an O vacancy near the interface of amorphous SiO2 on amorphous InGaZnO4, 0.1 Å into the amorphous SiO2 from interface 2 | TASK (remark: one site in one model; a nearby site is lower; a lower state of another sort isn't counted; the same calculation in HSE06 missed its lab check) | E_t − E_v (+2/0), a-InGaZnO4 1.02 eV
substitutional Al on an Ga site near the amorphous Al2O3/amorphous InGaZnO4 interface, a-InGaZnO4 side, 2.2 Å from interface 1, site with 5 O nearest neighbors | TASK (remark: one site in one model; one charge is only metastable; includes a wider rearrangement of the stack; the same calculation in HSE06 missed its lab check) | E_t − E_v (+1/0), a-InGaZnO4 -0.32 eV